Computed values

gas-phase protolysis Rh(C2H4)2Cp + CH3C(O)OH → Rh(CH3C(O)O)(C2H4)2 + CpH by transition-state theory with Eckart tunneling on PBE0-D3(BJ)//ωB97X-D3(BJ) (remark: the same calculation in ωB97M-V missed its lab check on rates; part of the path wasn't followed, so the barrier may be higher) → log₁₀ of the rate coefficient in cm³ molecule⁻¹ s⁻¹ at 100 °C in the high-pressure limit -29.7, log₁₀ of the rate coefficient in cm³ molecule⁻¹ s⁻¹ at 200 °C in the high-pressure limit -26.8, log₁₀ of the rate coefficient in cm³ molecule⁻¹ s⁻¹ at 300 °C in the high-pressure limit -24.8, log₁₀ of the rate coefficient in cm³ molecule⁻¹ s⁻¹ at 400 °C in the high-pressure limit -23.4
gas-phase reaction SiHFI2 + HF → SiF2I2 + H2 by transition-state theory with Eckart tunneling on ωB97M-V//ωB97X-D3(BJ) (remark: this method missed its lab check on rates) → log₁₀ of the rate coefficient in cm³ molecule⁻¹ s⁻¹ at 100 °C in the high-pressure limit -31.4, log₁₀ of the rate coefficient in cm³ molecule⁻¹ s⁻¹ at 200 °C in the high-pressure limit -27.6, log₁₀ of the rate coefficient in cm³ molecule⁻¹ s⁻¹ at 300 °C in the high-pressure limit -25.1, log₁₀ of the rate coefficient in cm³ molecule⁻¹ s⁻¹ at 400 °C in the high-pressure limit -23.3